Calculated properties

With DFT-r2SCAN, we obtain for Li₃Hf₄As₅ (R-3m, no. 166) (spin polarization neglected) a density of 8.72 g/cc, a cohesive energy per atom of 4.67 eV atom⁻¹ and an electronic density of states at the Fermi level N(E_F) of 0.31 per eV per atom.

Calculations on K₃Tl₇Cl₁₀ (Cm, no. 8) with DFT-HSE06 yield a calculated direct band gap of 3.72 eV.

With DFT-PBE, we obtain for lithium hypomanganate (Pmn2₁, no. 31) a density of 2.71 g/cc, an energy above the convex hull of competing phases of -81 meV/atom and a cohesive energy per atom of 4.59 eV atom⁻¹.

With DFT-r2SCAN, we obtain for PdAuSb₄ (P2/m, no. 10) a density of 8.69 g/cc, an energy above the convex hull of competing phases of 8 meV/atom, a cohesive energy per atom of 3.15 eV atom⁻¹ and an electronic density of states at the Fermi level N(E_F) of 0.34 per eV per atom.

With r²SCAN+rVV10, we obtain for Li₂PbCl₆ (P-31c, no. 163) a magnetic moment per atom of 0.00 μ_B/atom.

Calculations on hexagonal BaZrSe3 (P63/mmc) with DFT-r2SCAN yield a ΔH_f of -1.88 eV atom⁻¹.

With DFT-PBEsol, we obtain for ZrFe₄P₂ (P4₂/mnm, no. 136) a ΔH_f of -0.81 eV atom⁻¹.

Calculations on FeBrCl2 (C2/m) with r²SCAN+U yield a density of 3.29 g/cc and an energy above the convex hull of competing phases of -1 meV/atom.

Calculations on LaIr2B2 (Fddd) with DFT-r2SCAN yield a cell volume per atom of 15.3 Å3/atom.

Calculations on Ti2Ta3WOs4 (R-3m) with DFT-PBE yield a cell volume per atom of 15.8 Å3/atom.

As measured, SrO (Fm-3m) has a band gap of 5.8 eV. Calculations on SrO (Cm) with G0W0 with the Bethe-Salpeter equation (from r²SCAN) (remark: estimated for the indirect exciton, with the direct one at 2.14 eV) yield a calculated E_g^opt (G0W0+BSE) of 2.00 eV.

Calculations on TiPtAs (P-62m, no. 189) with r²SCAN+rVV10 yield a ΔH_f of -0.77 eV atom⁻¹.